{"formula": "aminated m-HfO2(001) with 3.8 bridging NH2/nm² and 3.8 bridging OH/nm²", "case": "reaction MoCl5 → MoCl4* + Cl*, A = 1.06 nm² per cell", "xc": "r2SCAN+rVV10", "remark": "this method missed its lab check on barriers; a higher saddle may lie on the way; an unconfirmed saddle; the saddle may be that of another motion; the slab has a lower form", "energy of the transition state with respect to the separated reactants [eV]": -1.91}
{"formula": "clean (100) surface of TiN", "case": "reaction [C6H5N]H* + MoO2(acac)2 → [C6H5N]MoO(OH)(acac)2* (MoO2(acac)2 = bis(acetylacetonato)dioxomolybdenum) at a full inhibitor layer of aniline (bound by aniline → C6H6N* + ½ H2; 4.5 per nm²), surface cell area 1.78 nm², p = 10 Pa", "xc": "transition-state theory on optB88-vdW//r2SCAN+rVV10", "remark": "not checked against measurements; from a constrained structure, not a true saddle; its electronic state is in doubt; the final products' energy is unknown; with estimated vibrations", "log10 of the site-normalised net rate (s⁻¹) at 150 °C, parallel reactions not considered": -54.7, "log10 of the site-normalised net rate (s⁻¹) at 250 °C, parallel reactions not considered": -45.4, "log10 of the site-normalised net rate (s⁻¹) at 350 °C, parallel reactions not considered": -39.0}
{"formula": "bare W(110)", "case": "reaction MoO2Br2 → MoO2Br* + Br* at a full inhibitor layer of butanethiol (bound by BuSH → C4H9S* + ½ H2; 6.1 per nm²), 1.48 nm² cell", "xc": "r2SCAN+rVV10", "remark": "the inhibitors move aside, over an unknown barrier", "Bader charge on the reacting Mo atom in the transition state [e]": 1.09, "Bader charge on the reacting Br atom in the transition state [e]": -0.53}
{"formula": "amorphous SiO2 with 4.1×10¹⁴ OH/cm²", "case": "bis(N,N'-diisopropylacetamidinato)cobalt adsorbed on a full inhibitor layer of (dimethylamino)trimethylsilane (bound by SiMe3(NMe2) + H* → SiC3H9* + C2H7N; 2.8 per nm²), surface cell area 1.45 nm², p = 10 Pa", "xc": "transition-state theory on ωB97M-V//r2SCAN+rVV10", "remark": "not checked against measurements; one patch of a glass that a learned potential made; the slab has a lower form; with estimated vibrations", "base-10 logarithm of the equilibrium fractional coverage of the intact adsorbate at 250 °C, without reactions": -7.7}
{"formula": "(2×2) oxygen-covered Ru(0001) surface (¼ ML in threefold hcp sites)", "case": "reaction [C6H5N]H* + Hf(NMe2)4 → [C6H5N]Hf(NMe2)3* + HNMe2 (Hf(NMe2)4 = tetrakis(dimethylamido)hafnium) at a full inhibitor layer of aniline (bound by aniline → C6H6N* + ½ H2; 4.0 per nm²), surface cell area 1.76 nm², p = 10 Pa", "xc": "transition-state theory on rev-vdW-DF2//r2SCAN+rVV10", "remark": "not checked against measurements; from a constrained structure, not a true saddle; with estimated vibrations", "log10 of the rate constant from the adsorbed state in s⁻¹ at 250 °C": -32.1}
{"formula": "clean Cu(111)", "case": "reaction Ru(tmm)(CO)3 → Ru(tmm)(CO)2* + CO* (Ru(tmm)(CO)3 = tricarbonyl(trimethylenemethane)ruthenium) at a full inhibitor layer of hexafluoroacetylacetone (enol) (bound by Hhfac → C5HO2F6* + ½ H2; 2.7 per nm²), surface cell area 1.48 nm², p = 10 Pa", "xc": "transition-state theory on rev-vdW-DF2//r2SCAN+rVV10", "remark": "not checked against measurements; a higher saddle may lie on the way; a product has no bond to the surface, and might desorb; from a constrained structure, not a true saddle; the inhibitors move aside, over an unknown barrier; the product can fall back, so it assumes a further step that takes 1 s; with estimated vibrations", "log10 of the site-normalised net rate (s⁻¹) at 150 °C, parallel reactions not considered": -26.5}